DFT results

| Crystal | System | Functional | Remark | Result |
|---|---|---|---|---|
| V_As–H complex near the interface of Al₂O₃ with Ga-terminated GaAs(001) | GaAs side, 1.7 Å from interface 1, i.e. the upper (001) face of GaAs with cation termination meeting Al₂O₃ | HISS | one site in one model; one charge is only metastable; the passivant doesn't stay bonded at the defect; includes a wider rearrangement of the stack; its depth differs with its charge; the same calculation in HSE06 missed its lab check | transition level above valence band of GaAs (+4/+2) -0.41 eV; transition level above valence band of GaAs (+3/+2) -1.33 eV; transition level above valence band of GaAs (0/-2) 1.77 eV |
| Ga substituting for As near the pseudomorphic Al₀.₂₅Ga₀.₇₅As/GaAs(001) interface | d = 0.9 Å from interface 1 into GaAs, NN: 4 Ga | HSE | one site in one model; not converged with the cell's size; this method missed its lab check | transition level above valence band of GaAs (+1/0) 0.03 eV; transition level below conduction band of GaAs (+1/0) 1.22 eV; transition level above valence band of Al0.25Ga0.75As (+1/0) 0.17 eV; transition level below conduction band of Al0.25Ga0.75As (+1/0) 1.41 eV; transition level above valence band of GaAs (0/-1) 0.38 eV; transition level below conduction band of GaAs (0/-1) 0.87 eV |
| vacant As site near the boundary between HfO₂ and GaAs(110) | 3.1 Å from interface 1 toward the GaAs bulk, top (110) GaAs/HfO₂ boundary, bonds to 4 Ga | TASK | one site in one model; a metastable level in HSE06; the defect moves or rebonds away from this site; the same calculation in HSE06 missed its lab check | transition level above valence band of GaAs (+1/0) 0.72 eV; transition level above valence band of GaAs (0/-1) 0.31 eV; transition level above valence band of GaAs (-1/-2) 1.44 eV |
| interstitial H near the pseudomorphic In₀.₅Ga₀.₅P/GaAs(001) interface | 5.3 Å deep on the In₀.₅Ga₀.₅P side of interface 1, q = +1 bonds to 1 P, q = -1 bonds to 1 Ga | HSE | one site in one model; its depth differs with its charge; this method missed its lab check | transition level above valence band of GaAs (+1/-1) 0.86 eV; transition level below conduction band of GaAs (+1/-1) 0.39 eV; transition level above valence band of In0.5Ga0.5P (+1/-1) 1.21 eV; transition level below conduction band of In0.5Ga0.5P (+1/-1) 0.55 eV |